Calculated properties

Q: What does r2SCAN give for Mg2TiGeO6 [R3] (remark: doubtful: it includes the strain energy of another functional's geometry)?
A: The mixing energy relative to MgGeO3 and MgTiO3 in the R-3 structure is 24.55 meV per atom.